r2SCAN predicts that Ba3CaGa3 (P63/mmc) has a mean imaginary dielectric constant ε₂ due to interband transitions at wavelengths of 800 to 2500 nm of 20.
r2SCAN gives Y6ON5 (C2/m) a mean imaginary dielectric constant ε₂ due to interband transitions at wavelengths of 800 to 2500 nm of 0.27.
r2SCAN predicts that Ti3Rh4Ga (Pmma) has a mean imaginary dielectric constant ε₂ due to interband transitions at wavelengths of 800 to 2500 nm of 37.
r2SCAN gives Sc6GeSe5 (C2/m) a mean imaginary dielectric constant ε₂ due to interband transitions at wavelengths of 800 to 2500 nm of 7.6.
r2SCAN gives Ti2Pd3Pt3 (P63/mmc) a mean imaginary dielectric constant ε₂ due to interband transitions at wavelengths of 800 to 2500 nm of 29.
r2SCAN predicts that Ta5Ru6Al (Immm) has a mean imaginary dielectric constant ε₂ due to interband transitions at wavelengths of 800 to 2500 nm of 35.
r2SCAN predicts that Mg2Co12P7 (P-6) has a mean imaginary dielectric constant ε₂ due to interband transitions at wavelengths of 800 to 2500 nm of 35.
r2SCAN gives MgNiSi2 (P21/m) a mean imaginary dielectric constant ε₂ due to interband transitions at wavelengths of 800 to 2500 nm of 15.
r2SCAN gives HoPd2Si (Pnma) a mean imaginary dielectric constant ε₂ due to interband transitions at wavelengths of 800 to 2500 nm of 32.
r2SCAN predicts that YScAg4 (P4/mmm) has a mean imaginary dielectric constant ε₂ due to interband transitions at wavelengths of 800 to 2500 nm of 16.
r2SCAN predicts that TaW2 (I4/mmm) has a mean imaginary dielectric constant ε₂ due to interband transitions at wavelengths of 800 to 2500 nm of 35.
r2SCAN predicts that Zr3C2As (P63/mmc) has a mean imaginary dielectric constant ε₂ due to interband transitions at wavelengths of 800 to 2500 nm of 13.
r2SCAN predicts that VMo5B4 (P4/m) has a mean imaginary dielectric constant ε₂ due to interband transitions at wavelengths of 800 to 2500 nm of 53.
r2SCAN predicts that RhPtIn2 (P4/mmm) has a mean imaginary dielectric constant ε₂ due to interband transitions at wavelengths of 800 to 2500 nm of 13.
r2SCAN+rVV10 predicts that Th6Sb3AsP2 (C2/m) has a mean imaginary dielectric constant ε₂ due to interband transitions at wavelengths of 800 to 2500 nm of 25.
r2SCAN gives BaSr4Al5Sn (P-6m2) a mean imaginary dielectric constant ε₂ due to interband transitions at wavelengths of 800 to 2500 nm of 24.
r2SCAN gives HfVSb (I4/mmm) a mean imaginary dielectric constant ε₂ due to interband transitions at wavelengths of 800 to 2500 nm of 31.
r2SCAN predicts that Ti2FeB2 (Cmmm) has a mean imaginary dielectric constant ε₂ due to interband transitions at wavelengths of 800 to 2500 nm of 27.
r2SCAN predicts that Pt5Cu6Ag (Cmmm) has a mean imaginary dielectric constant ε₂ due to interband transitions at wavelengths of 800 to 2500 nm of 34.
r2SCAN+rVV10 predicts that Sn3PSe2 (I4/mmm) has a mean imaginary dielectric constant ε₂ due to interband transitions at wavelengths of 800 to 2500 nm of 26.
r2SCAN+rVV10 predicts that Ba3Pt2As4 (C2/m) has a mean imaginary dielectric constant ε₂ due to interband transitions at wavelengths of 800 to 2500 nm of 9.5.
r2SCAN predicts that CaZn3Ge2 (C2/m) has a mean imaginary dielectric constant ε₂ due to interband transitions at wavelengths of 800 to 2500 nm of 28.
r2SCAN predicts that Y4B3C4 (P-1) has a mean imaginary dielectric constant ε₂ due to interband transitions at wavelengths of 800 to 2500 nm of 7.7.
r2SCAN predicts that Hf5In2 (C2/m) has a mean imaginary dielectric constant ε₂ due to interband transitions at wavelengths of 800 to 2500 nm of 37.
r2SCAN predicts that Sr3Ge3Si (C2/m) has a mean imaginary dielectric constant ε₂ due to interband transitions at wavelengths of 800 to 2500 nm of 18.
r2SCAN predicts that SrMg2Sn2 (P4/nmm) has a mean imaginary dielectric constant ε₂ due to interband transitions at wavelengths of 800 to 2500 nm of 8.3.
r2SCAN gives Sc2MgGa3 (Fmmm) a mean imaginary dielectric constant ε₂ due to interband transitions at wavelengths of 800 to 2500 nm of 32.
r2SCAN predicts that ScRuRh2B (P4/mmm) has a mean imaginary dielectric constant ε₂ due to interband transitions at wavelengths of 800 to 2500 nm of 24.
r2SCAN predicts that Y2Zn6Sn3 (P-62m) has a mean imaginary dielectric constant ε₂ due to interband transitions at wavelengths of 800 to 2500 nm of 25.
r2SCAN gives Pd3Cu2Au4 (C2/m) a mean imaginary dielectric constant ε₂ due to interband transitions at wavelengths of 800 to 2500 nm of 32.
r2SCAN predicts that YNi3Si3 (I4/mmm) has a mean imaginary dielectric constant ε₂ due to interband transitions at wavelengths of 800 to 2500 nm of 22.
r2SCAN gives Pd8Al2Sb (C2/m) a mean imaginary dielectric constant ε₂ due to interband transitions at wavelengths of 800 to 2500 nm of 34.